DFT results

crystal; symmetry; case; method; hole mass (harmonic mean over directions) [m_e]
AlB2P3; P3m1, #156; under uniaxial strain of -1% in the [0001] direction; PW91; 0.366